| formula | space group | method | result |
|---|---|---|---|
| Ti3Ni2Si4 | C2/m | DFT-r2SCAN | ⟨q_Bader⟩(Ti) 1.39 e; ⟨q_Bader⟩(Ni) -0.98 e; ⟨q_Bader⟩(Si) -0.55 e |
| Ni5Pt6Ga | Cmmm | DFT-r2SCAN | ⟨q_Bader⟩(Ni) 0.42 e; ⟨q_Bader⟩(Pt) -0.50 e; ⟨q_Bader⟩(Ga) 0.90 e |
| LaNi2Rh3 | P6/mmm | DFT-r2SCAN | ⟨q_Bader⟩(La) 1.60 e; ⟨q_Bader⟩(Ni) -0.07 e; ⟨q_Bader⟩(Rh) -0.49 e |
| CsKAuF6 | Cm | DFT-r2SCAN | ⟨q_Bader⟩(Cs) 0.94 e; ⟨q_Bader⟩(K) 0.93 e; ⟨q_Bader⟩(Au) 1.86 e; ⟨q_Bader⟩(F) -0.62 e |
| MgFeO3 | Pnma | r2SCAN+U | ⟨q_Bader⟩(Mg) 1.77 e; ⟨q_Bader⟩(Fe) 1.98 e; ⟨q_Bader⟩(O) -1.25 e |
| Sr10Bi3Sb3 | P-62m | r2SCAN+rVV10 | ⟨q_Bader⟩(Sr) 1.30 e; ⟨q_Bader⟩(Bi) -2.04 e; ⟨q_Bader⟩(Sb) -2.09 e |
| Y2Ni4CuSb3 | P-4m2 | DFT-r2SCAN | ⟨q_Bader⟩(Y) 1.74 e; ⟨q_Bader⟩(Ni) -0.47 e; ⟨q_Bader⟩(Cu) -0.21 e; ⟨q_Bader⟩(Sb) -0.46 e |
| C3H7NS | P212121 | r2SCAN+rVV10 | ⟨q_Bader⟩(C) 0.27 e; ⟨q_Bader⟩(H) 0.07 e; ⟨q_Bader⟩(N) -1.29 e; ⟨q_Bader⟩(S) -0.03 e |
| YRuRh | Imma | DFT-r2SCAN | ⟨q_Bader⟩(Y) 1.64 e; ⟨q_Bader⟩(Ru) -0.69 e; ⟨q_Bader⟩(Rh) -0.95 e |
| Fe2VSe4 | Cm | r2SCAN+rVV10 | ⟨q_Bader⟩(Fe) 0.74 e; ⟨q_Bader⟩(V) 1.26 e; ⟨q_Bader⟩(Se) -0.69 e |
| Er5Ga3 | P6_3/mcm | DFT-r2SCAN | ⟨q_Bader⟩(Er) 1.29 e; ⟨q_Bader⟩(Ga) -2.15 e |
| C4H4BrCu3N6 | P-1 | r2SCAN+rVV10 | ⟨q_Bader⟩(Cu) 0.62 e; ⟨q_Bader⟩(C) 1.07 e; ⟨q_Bader⟩(N) -1.00 e; ⟨q_Bader⟩(H) 0.14 e; ⟨q_Bader⟩(Br) -0.67 e |
| CaZnSbH | P3m1 | DFT-r2SCAN | ⟨q_Bader⟩(Ca) 1.48 e; ⟨q_Bader⟩(Zn) 0.22 e; ⟨q_Bader⟩(Sb) -1.12 e; ⟨q_Bader⟩(H) -0.58 e |
| HfCu2Zn | P6_3/mmc | DFT-r2SCAN | ⟨q_Bader⟩(Hf) 1.64 e; ⟨q_Bader⟩(Cu) -0.77 e; ⟨q_Bader⟩(Zn) -0.09 e |
| Mg3Cu2Ga4 | C2/m | DFT-r2SCAN | ⟨q_Bader⟩(Mg) 1.60 e; ⟨q_Bader⟩(Cu) -0.88 e; ⟨q_Bader⟩(Ga) -0.76 e |
| gadolinium metaborate | C2/c | DFT-r2SCAN | ⟨q_Bader⟩(Gd) 2.30 e; ⟨q_Bader⟩(B) 2.44 e; ⟨q_Bader⟩(O) -1.60 e |
| Hf2B3 | Cmcm | DFT-r2SCAN | ⟨q_Bader⟩(Hf) 1.49 e; ⟨q_Bader⟩(B) -0.99 e |
| Rh4Ir5 | Immm | DFT-r2SCAN | ⟨q_Bader⟩(Rh) 0.06 e; ⟨q_Bader⟩(Ir) -0.05 e |
| Ti5MoGa3 | P6_3/mcm | DFT-r2SCAN | ⟨q_Bader⟩(Ti) 0.93 e; ⟨q_Bader⟩(Mo) -0.32 e; ⟨q_Bader⟩(Ga) -1.44 e |
| ZnSnP14 | Pnma | DFT-r2SCAN | ⟨q_Bader⟩(Zn) 0.69 e; ⟨q_Bader⟩(Sn) 0.83 e; ⟨q_Bader⟩(P) -0.11 e |
| Y8C3OS4 | R-3m | DFT-r2SCAN | ⟨q_Bader⟩(Y) 1.83 e; ⟨q_Bader⟩(C) -2.33 e; ⟨q_Bader⟩(O) -1.55 e; ⟨q_Bader⟩(S) -1.53 e |
| Ag6ZnAl5 | C2/m | DFT-r2SCAN | ⟨q_Bader⟩(Ag) -0.61 e; ⟨q_Bader⟩(Zn) -0.02 e; ⟨q_Bader⟩(Al) 0.74 e |
| LaCrO4Br | C2/m | DFT-r2SCAN | ⟨q_Bader⟩(La) 2.24 e; ⟨q_Bader⟩(Cr) 2.22 e; ⟨q_Bader⟩(Br) -0.66 e; ⟨q_Bader⟩(O) -0.95 e |
| C20H20F6O4PS12 | P-1 | r2SCAN+rVV10 | ⟨q_Bader⟩(C) 0.05 e; ⟨q_Bader⟩(H) 0.09 e; ⟨q_Bader⟩(P) 3.99 e; ⟨q_Bader⟩(O) -1.10 e; ⟨q_Bader⟩(S) 0.22 e; ⟨q_Bader⟩(F) -0.83 e |